Computed values

We ran DFT-r2SCAN on In substituting for Ca (site 1 of 2) in NaCa2AgBr6 (R3) (1 in 6) and found that its net spin magnetisation per cell is 1 Bohr magnetons and its largest on-site spin moment is 0.377 Bohr magnetons. When a Vac(Br)^0 center (site 1 of 2) in Br12 Ni1 Sc7 (R-3) (supercell size: 40 atoms) is calculated with PBEsol0, the net spin magnetisation per cell is 1 Bohr magnetons and the largest on-site spin moment is 0.661 Bohr magnetons. We ran SCAN+rVV10 on a Vac(Cs)^0 center in Cs1 H2 N1 (P1) (supercell size: 52 atoms) and found that its net spin magnetisation per cell is 1 Bohr magnetons and its largest on-site spin moment is 0.121 Bohr magnetons. When a Ga(P)^0 center (next to 1 Ga and 3 In) in Ga2 In1 P3 (Pmn21) (supercell size: 24 atoms) is calculated with DFT-PBEsol (remark: doubtful), the net spin magnetisation per cell is 0.207 Bohr magnetons and the largest on-site spin moment is 0.023 Bohr magnetons.